Simulation summary

harmonic transition-state theory on r²SCAN+rVV10//rev-vdW-DF2 run on the reaction SiICH3* → SiCH3* + I* on Si/Ti-terminated C54-TiSi2(131) (axes a < b < c) (remark: the same calculation in rev-vdW-DF2 missed its lab check on barriers) finished: log10 of the forward rate constant in s⁻¹ (200 °C) = 11.6, log10 of the forward rate constant in s⁻¹ (300 °C) = 11.7, log10 of the forward rate constant in s⁻¹ (400 °C) = 11.8, log10 of the backward rate constant in s⁻¹ (300 °C, per site at unit coverages) = 2.1
binary-encounter-Bethe (BEB) theory on G0W0 levels//ωB97X-D3(BJ) run on gaseous SbCl3(py), name: trichloro(pyridine)antimony (remark: not checked against measurements) finished: electron energy at the peak of the ionization cross section = 68 eV
transition-state theory on PBEsol run on single Ti atom adsorbed on the Pt(111) surface at a biaxial tensile strain of 3% (remark: not checked against measurements) finished: rate per path of hopping in the easiest direction (25 °C) = 1.2e+06 s⁻¹, rate per path of hopping in the easiest direction (100 °C) = 2.5e+07 s⁻¹, rate per path of hopping in the easiest direction (250 °C) = 8e+08 s⁻¹, rate per path of hopping in the easiest direction (400 °C) = 5.5e+09 s⁻¹
rev-vdW-DF2 run on a-SiO2 (4.1 OH/nm²), band of the umbrella of CH3 bonded to C (mixed with the wag of CH2 bonded to C and N; 2 modes per cell) at the reacting site before the step (O)2Hf(NEtMe)2* + H2O → (O)2Hf(NEtMe)(OH)* + HNEtMe (earlier: Hf(NEtMe)4 binds at O-H and loses NEtMe as HNEtMe, then the grafted group loses NEtMe as HNEtMe to another O-H), 1.5 nm² per periodic cell (remark: not checked against measurements; one small patch, and a learned potential made the glass) finished: infrared intensity (per cell, field normal to the surface) = 5.7 km/mol
PBEsol on HSE06 geometries run on rutile SnO2 (space group P42/mnm), Al on Sn's site next to Al on Sn's site, charge 0, spin 1, about C1 symmetry, nucleus: Sn with 6 O at 2.02 to 2.26 Å, 4.86 Å from the atom with the most spin (remark: not a gapped ground state in this method) finished: net spin on the atom (in its Voronoi cell) = -0.004 electrons
rev-vdW-DF2 run on bare Cu(110), ordered monolayer of the thiol C18H38S (R-SH → RS* + ½ H2, R = octadecyl), 5.58 molecules per nm², 1 per cell (remark: this kind of calculation missed its lab check; without the metal adatoms that real thiolates bind; such changes were mostly too negative; a thicker slab binds a little more weakly) finished: change in work function on coating = -0.98 eV
r2SCAN run on zinc-blende GaP (space group F-43m), Si on Ga's site next to a vacancy of Ga, charge -2, Cs symmetry, local vibrational mode: the 2nd highest of 4 finished: harmonic wavenumber = 436 cm-1, harmonic wavenumber (64-site cell, one k-point) = 438 cm-1, harmonic wavenumber (³⁰Si in place of ²⁸Si at the defect's Si) = 428 cm-1
PBEsol run on S-doped monoclinic HfO2 (P21/c) with S on 1.56% of anion sites, relaxed lattice, Hf32O63S simulation cell (remark: not checked against measurements) finished: mean optical permittivity = 5.08
harmonic transition-state theory on r²SCAN+rVV10//rev-vdW-DF2 run on reaction Ir(CH2CHCHCH2)(Cp)* + O* → Ir(CH2CHCHCH2)* + cyclo[CH(O)CHCHCHCH]* on Ir(211) (remark: the same calculation in rev-vdW-DF2 missed its lab check on barriers; the path may rise further; a lower minimum lies just before the saddle; only an estimate, as no saddle converged) finished: log10 of the forward rate constant in s⁻¹ (200 °C, per site at unit coverages) = -11.8, log10 of the forward rate constant in s⁻¹ (300 °C, per site at unit coverages) = -7.5, log10 of the forward rate constant in s⁻¹ (400 °C, per site at unit coverages) = -4.5
r²SCAN on HSE06 geometries run on antiferrodistortive SrTiO3, Tc substituting for Ti (Tc_Ti), charge +1, spin 1, about C1 symmetry, nucleus: O with 2 Ti at 1.87 to 2.04 Å and 2 Sr at 2.73 Å, 4.37 Å from the atom with the most spin, mean of 2 alike (remark: some of the distortion may be the host's own; in a test radical the isotropic part was over 25% off the all-electron value) finished: isotropic ¹⁷O hyperfine coupling a = -0.79 MHz, axial ¹⁷O hyperfine coupling b (A∥ = a + 2b) = -0.66 MHz
r2SCAN run on amorphous In-Zn oxide (In:Zn = 1:3), O atom (bonded to 2 In and 1 Zn; to 2 In and 2 Zn without the defect; 1.64 Å from the defect) at interstitial H (charge +1; as a hydroxyl; nearest metals Zn at 2.2 Å, Zn at 2.5 Å, In at 2.7 Å, In at 2.8 Å and Zn at 2.8 Å) (remark: not checked against measurements; a learned potential made the glass; without the cell's charged background, about 0.2 eV higher per unit of positive charge; with the core hole its sign may differ) finished: initial-state O 1s binding-energy shift (relative to its element's mean in the defect-free film) = -0.15 eV, initial-state O 1s binding-energy shift (relative to the same atom without the defect) = 0.08 eV
r²SCAN with HSE06 band edges run on tetragonal ordered In0.5Al0.5P (space group P-4m2), Fe substituting for Al (Fe_Al) (remark: this method missed its lab check) finished: highest stable charge = 0.00 e
HSE06-D3(BJ)//r²SCAN+rVV10 run on clean (111) surface of bixbyite Y2O3, reaction Y(dmae)2* + Hdmae(g) → Y(dmae)3* + H* (on O) (dmae = 2-dimethylaminoethoxide) at a top Y atom (originally bonded to 5 O), 1.94 nm² slab cell (remark: not checked against measurements; a state may be metastable) finished: reaction energy of the ligand's uptake = -1.94 eV
r²SCAN on r²SCAN+rVV10 geometries run on GeSe2 with an amorphous structure, reaction Se-Se + H2 → Se-H + H-Se of one molecule with one Se-Se bond, one bond chosen as typical (2.34 Å), attacked Se coordinated by 1 Se and 1 Ge, leaving Se by 1 Se and 1 Ge, angle to the bond 102° (remark: not checked against measurements; a learned potential made the glass) finished: energy of the molecule beside the bond before it reacts (relative to the free gas and the empty glass) = 0.21 eV
r2SCAN run on Si, Zn–In defect pair (Zn_Si–In_Si), most stable geometry for each charge state finished: relaxation volume (charge 0) = 12.8 Å³, slope of the formation energy with tensile biaxial strain in the (001) plane (charge 0, minimum over orientations) = -124 meV/%, slope of the formation energy with tensile biaxial strain in the (001) plane (charge 0, maximum over orientations) = -85 meV/%, slope of the formation energy with tensile strain under uniaxial stress along [110] (charge 0, minimum over orientations) = -130 meV/%, slope of the formation energy with tensile strain under uniaxial stress along [110] (charge 0, maximum over orientations) = 14 meV/%
HSEsol run on wurtzite AlN (space group P63mc), Mg on Al's site next to Y on Al's site, in its lowest form at each charge (remark: not checked against measurements) finished: relaxation volume (charge +1, Fermi level at the valence band top) = 16.2 Å³, relaxation volume (charge +1, Fermi level at the conduction band bottom) = 23.0 Å³, slope of the formation energy with tensile biaxial strain in the (001) plane (charge +1, Fermi level at the valence band top) = -321 meV/%, slope of the formation energy with tensile strain under uniaxial stress along [100] (charge +1, Fermi level at the valence band top, minimum over orientations) = -130 meV/%, slope of the formation energy with tensile strain under uniaxial stress along [100] (charge +1, Fermi level at the valence band top, maximum over orientations) = -90 meV/%
PBE0-D3(BJ)/SMD//B3LYP-D4 run on the aqueous cleavage of the Ge-Si bond of GeH2F-SiH3 (a cluster model of SiGe) by OH⁻, 3 further explicit waters, etchant at 1 mol/L, associative path (remark: this method missed its lab check; the change with temperature is unreliable; ωB97M-V's barriers for Ge and SiGe are far above those from measured etch rates) finished: log10 of the Eyring rate per bond in s⁻¹ (80 °C, 1 mol/L of etchant) = -1.3
r2SCAN run on MoS2, recoiling Mo atom, 2H polytype, bonded to 6 S, 150-atom cell at 0 K, at r2SCAN+rVV10's lattice, kicked along [-1 0.5 0.5 0.29], 24° from pointing at a bonded neighbour, on a line that passes 1.0 Å from the S atom 2.2 Å ahead, one trajectory after a recoil of 20.6 eV (remark: not checked against measurements) finished: potential energy over the perfect crystal's (at the trajectory's highest frame) = 16.13 eV
r2SCAN run on indium gallium oxide (amorphous, 2 In per 1 Ga), In atom (bonded to 6 O; 3.40 Å from the defect) at an O vacancy holding one H (charge +1; as H on metal; the missing O was bonded to 2 In and 1 Ga; nearest metals In at 1.9 Å, Ga at 2.0 Å, In at 2.5 Å, In at 3.4 Å and In at 3.4 Å) (remark: not checked against measurements; a learned potential made the glass; without the cell's charged background, about 0.2 eV higher per unit of positive charge; with the core hole its sign may differ) finished: initial-state In 1s binding-energy shift (relative to its element's mean in the defect-free film) = -0.36 eV, initial-state In 1s binding-energy shift (relative to the same atom without the defect) = -0.13 eV
LC-ωPBE-D3(BJ)/SMD//B3LYP-D4 run on cleavage of the Si–Ge bond by aqueous HF2⁻ in the SiH2(GeH3)-GeH3 cluster model of SiGe, 4 extra explicit H2O, [etchant] = 1 M, associative pathway (remark: this method missed its lab check; the change with temperature is unreliable; ωB97M-V's barriers for Ge and SiGe are far above those from measured etch rates) finished: log10 of the Eyring rate per bond in s⁻¹ (80 °C, 1 mol/L of etchant) = -4.0
RPBE ΔSCF on r²SCAN+rVV10 geometries run on fully NH-covered TiN(111), with NH on the N sites that continue the bulk lattice, C atom (in C2H6Ga; bonded to 3 H and Ga; one of 2 alike) of the adsorbed product of the step N-H* + GaMe3 → N-GaMe2* + CH4, at a coverage of 1.08/nm² (remark: its lab check passed, but had no case like this; an idealized termination; the product may have lower forms; the hole is probably overscreened in this small cell) finished: core-level C 1s binding energy (from the Fermi level, calibrated to one measured line) = 284.42 eV
rev-vdW-DF2//r²SCAN+rVV10 run on diamond(111), with one H on each top C atom, etch step (*C)3CH + Br(g) → (*C)3C• + HBr(g) (Br• taking H), 0.88 nm² cell (remark: not checked against measurements; the gas has taken charge in one state, which semilocal DFT tends to put too low; without the halogen atom's spin-orbit coupling) finished: adsorption energy before reaction (negative if bound) = -1.07 eV
rev-vdW-DF2 run on reaction ScCp3* + H* → ScCp2* + CpH* on Sc/Si-terminated ScSi(010) (axes c < a < b) (remark: this method missed its lab check; an adsorbate's ring lies on the surface, and has nearly left its metal; the barrier may be far too high, as the path may not begin at the reactant's lowest pose; only an estimate, as no saddle converged) finished: activation barrier from the separately adsorbed reactants = 0.88 eV
HISS run on gallium on the hafnium site near the interface of a-HfO2 on a-InGaZn4O7, z = 0.4 Å into a-HfO2 (z = 0 at interface 2), bonding neighbors: 7 O (remark: one site in one model; a metastable level in HSE06; the same calculation in HSE06 missed its lab check) finished: transition level above valence band of amorphous InGaZn4O7 (0/-1) = 1.60 eV
DD-PBE0 + transition-state theory with r²SCAN prefactors run on interstitial hydrogen in amorphous indium tin zinc oxide (In:Sn:Zn = 3:1:2), sample average (remark: a learned potential made the glass; the activation energy is too high, to judge by measurements on In-Ga-Zn oxides) finished: log10 of the defect's diffusivity in cm²/s (charge +1, at 100 °C) = -16.7, log10 of the defect's diffusivity in cm²/s (charge +1, at 200 °C) = -13.6, log10 of the defect's diffusivity in cm²/s (charge +1, at 300 °C) = -11.6, log10 of the defect's diffusivity in cm²/s (charge +1, at 400 °C) = -10.2
RPBE//rev-vdW-DF2 run on reaction Co(acac)2* → Co(acac)* + acac* on Si-terminated CoSi2(111) precovered with 2.7 acac per nm², 1.49 nm² cell, acac: acetylacetonate (remark: the barrier may be far too high, as the path may not begin at the reactant's lowest pose; the layer rearranges into a higher form than its reference, and a lower one may exist; the search may have missed a lower arrangement of the layer) finished: energy of the transition state relative to the gas-phase reactant = 4.24 eV
RPBE//r²SCAN+rVV10 run on LaCl3(10-10), reaction La* + NMe3(g) → La(NMe3)* at a top La atom (originally bonded to 8 Cl), 1.96 nm² cell (remark: not checked against measurements) finished: reaction energy of the ligand's uptake = -0.10 eV
LAK on r²SCAN geometries run on gallium zinc oxide (amorphous, 5 Ga per 1 Zn), O atom (bonded to 3 Ga at 1.85 to 1.92 Å), defect-free quenched configuration #5 (remark: such values missed their lab check; a learned potential made the glass) finished: quadrupole coupling C_Q of ¹⁷O = 4.89 MHz
transition-state theory on HSE06-D3(BJ)//r²SCAN+rVV10 run on NH2/NH-terminated β-Si3N4(0001) (6.0 NH2 nm⁻², 6.0 NH nm⁻²), reaction N-Zr(NEtMe)3* + NH3 → N-Zr(NH2)(NEtMe)2* + HNEtMe (co-reactant's ligand exchange; following N-H* + Zr(NEtMe)4 → N-Zr(NEtMe)3* + HNEtMe; the grafted Zr is bonded to one NH and one NH2 of the surface), in-plane supercell area 1.50 nm² (remark: r2SCAN+rVV10 missed its lab check on barriers) finished: log10 of the rate of crossing the barrier in s⁻¹ (from the gas at 1 Torr, per free site, 100 °C) = 0.0, log10 of the rate of crossing the barrier in s⁻¹ (from the gas at 1 Torr, per free site, 200 °C) = 0.6, log10 of the rate of crossing the barrier in s⁻¹ (from the gas at 1 Torr, per free site, 300 °C) = 0.9, log10 of the rate of crossing the barrier in s⁻¹ (from the gas at 1 Torr, per free site, 400 °C) = 1.2, log10 of the rate constant of crossing the barrier in s⁻¹ (from the adsorbed state, 100 °C) = 2.1, log10 of the rate constant of crossing the barrier in s⁻¹ (from the adsorbed state, 200 °C) = 4.4
HSE06-D3(BJ)//r²SCAN+rVV10 with a ωB97M-V cluster correction run on Ge(111) surface with each topmost Ge atom bonded to one H atom, etch step (*Ge)Ge(OH)3 + H2O(g) → *GeH + Ge(OH)4(g) (H2O breaking the last Ge-Ge back bond; once the site has reacted with 2 H2O), A_cell = 1.25 nm² (remark: r2SCAN+rVV10 missed its lab check on barriers; may include the relief of strain in an etched pit) finished: reverse barrier (from the adsorbed products) = 1.76 eV
r2SCAN run on 4H-SiC, Si–Mg defect pair (Si_C–Mg_Si), C(k) and Si(k) sites, spin moment 1 μB in the +1 charge state and 0 μB in the 0 charge state, with the +1 state in a metastable geometry (remark: one charge is never the lowest (negative U); this method missed its lab check) finished: transition level above valence band (+1/0) = 0.22 eV, transition level below conduction band (+1/0) = 2.39 eV
r²SCAN ΔSCF on r²SCAN+rVV10 geometries run on bare (-111) surface of monoclinic HfO2, C atom (in C4H9O; bonded to O and 3 C) of reacted tBuOH (split into C4H9O (on Hf) and H (on O)), at a coverage of 0.76/nm² (remark: not checked against measurements; other products may be lower) finished: core-level C 1s binding-energy shift (relative to C bonded to O and 3 C in gaseous tBuOH) = -0.72 eV, initial-state part of the C 1s shift (relative to C bonded to O and 3 C in gaseous tBuOH) = 0.59 eV, final-state (screening) part of the C 1s shift (relative to C bonded to O and 3 C in gaseous tBuOH) = -1.31 eV